compound & space group & system & functional & remark & calculated energy band gap [eV] & measured \\
\hline
CdIn2SnAs2P2 & Fmm2 & - & r²SCAN+D3(BJ) & - & 0.44 & - \\
beta-diarsenic tritelluride & - & atomically thin sheet, 1-layer slab & DFT (LDA) & - & 0.59 & bulk As2Te3 (monoclinic, C2/m): band gap 1.0 eV (0 K) \\
Sr2CuSb & I4/mmm & - & HSE12s & - & 0.37 & - \\
hexagonal Mg2NiTe3 & P6322, #182 & - & DFT (r2SCAN) & not the ground state; doubtful & 0.00 & - \\
cubic Pd2P(1 1 0) surface & Fm-3m, #225 & 10.0 Å thick layer & hybrid DFT (HSE06) & - & 0.00 & - \\
rhombohedral Mg4Au3In(10-10) surface & R-3m, #166 & 4.1 Å thick layer & DFT (PBEsol) & - & 0.00 & - \\
orthorhombic MnTeMoO6 & P21212, #18 & atomically thin sheet, 2-layer stack & HSE03 & not the ground state & 2.63 & - \\
tetragonal BaAl2Sn2(1 0 0) surface & I4/mmm, #139 & 9.3 Å thick layer & DFT (r2SCAN) & - & 0.00 & - \\
tetragonal CaCu2As2 & P4/nmm, #129 & - & r²SCAN-L & - & 0.00 & - \\
Cu4Zn3Al2 & P-3m1 & (10-10) surface, 10.8 Å film & DFT (PBEsol) & - & 0.00 & - \\
Lu6IrTe2 & P-62m & - & DFT (PBEsol) & - & 0.00 & - \\
monoclinic RhSbS3 & P21/m, #11 & atomically thin sheet, 2-layer stack & HISS & - & 1.23 & - \\